Simulation summary

Pd2Ba2CsSi15 (space group I-4, No. 82)
functional: DFT (r2SCAN)
net spin moment: 0.00 μB per atom

Ta3AlC2 (space group R3m)
functional: DFT (r2SCAN)
net spin moment: 0.00 μB per atom

Mo6Ba4O19 (space group I23, No. 197)
functional: DFT (r2SCAN)
net spin moment: 0.00 μB per atom

BiMgLi (space group Cmmm, No. 65)
functional: DFT (r2SCAN)
net spin moment: 0.00 μB per atom

LaC6 (space group P6/mmm, No. 191)
functional: DFT (r2SCAN)
net spin moment: 0.00 μB per atom

cubic K3Sb
functional: r2SCANh
net spin moment: 0.00 μB per atom

Fe7Ti5Sb4 (space group P-43m, No. 215)
functional: DFT (r2SCAN)
net spin moment: 0.19 μB per atom

Pd2Rb4PoSe2S (space group Pmma, No. 51)
functional: vdW-DF3-opt2
net spin moment: 0.00 μB per atom

InGaTeSe (space group R3m)
functional: HSE06+D3
net spin moment: 0.00 μB per atom

GeO2 (space group I-42d, No. 122)
functional: DFT (r2SCAN)
net spin moment: 0.00 μB per atom

In4ScS6 (space group C2/m, No. 12)
functional: DFT-PBEsol
net spin moment: 0.00 μB per atom

zinc-blende BeS (space group F-43m, No. 216)
functional: r2SCAN+rVV10
net spin moment: 0.00 μB per atom

Ca2Be3N3F (space group Cmce)
functional: hybrid DFT (HSE06)
net spin moment: 0.00 μB per atom

Co2FeTi (space group Fm-3m, No. 225)
functional: DFT (r2SCAN)
net spin moment: 1.43 μB per atom

Ni4MnO5 (space group R-3m)
functional: r2SCAN+U
net spin moment: 0.00 μB per atom

La6Mg3W4N16 (space group I-43d)
functional: DFT (r2SCAN)
net spin moment: 0.00 μB per atom

Bi10Ti12O39 (space group P3)
functional: r2SCANh
net spin moment: 0.00 μB per atom

Si2Te3 (space group C2, No. 5)
functional: HSE06+D3
net spin moment: 0.00 μB per atom

VSnMgO3F3 (space group P2_1/c, No. 14)
functional: DFT (r2SCAN)
remark: the magnetic order is undecided
net spin moment: 0.22 μB per atom

AuAsTe (space group C2/c, No. 15)
functional: r2SCAN+rVV10
net spin moment: 0.00 μB per atom

GaCsP (space group P4_2/mcm, No. 132)
functional: DFT (r2SCAN)
net spin moment: 0.00 μB per atom

InMnNaF6 (space group P4_2nm, No. 102)
functional: r2SCAN+U
remark: the magnetic order is undecided
net spin moment: 0.00 μB per atom

Tm3As2S3 (space group Amm2, No. 38)
functional: r2SCAN+rVV10
remark: 4f moments left out
net spin moment: 0.00 μB per atom

Zr2HfSe6 (space group P-31m, No. 162)
functional: r2SCAN+rVV10
net spin moment: 0.00 μB per atom

Al7Ni12 (space group R-3, No. 148)
functional: DFT (r2SCAN)
net spin moment: 0.00 μB per atom

Tc5Si3 (space group P4/mmm, No. 123)
functional: DFT (r2SCAN)
net spin moment: 0.00 μB per atom

MgK4P14 (space group P2/c, No. 13)
functional: LAK
net spin moment: 0.00 μB per atom

Ba2NaGe2 (space group P4/mbm, No. 127)
functional: DFT (r2SCAN)
remark: the magnetic order is undecided
net spin moment: 0.07 μB per atom

CuVF6 (space group P-1)
functional: DFT (r2SCAN)
net spin moment: 0.00 μB per atom

La2ZnSnO6 (space group P21/c)
functional: hybrid DFT (HSE06)
net spin moment: 0.00 μB per atom

CsZn2SnP3 (space group P42/mmc)
functional: DFT (r2SCAN)
net spin moment: 0.00 μB per atom

Al6CuPt2 (space group P-3m1, No. 164)
functional: DFT (r2SCAN)
net spin moment: 0.00 μB per atom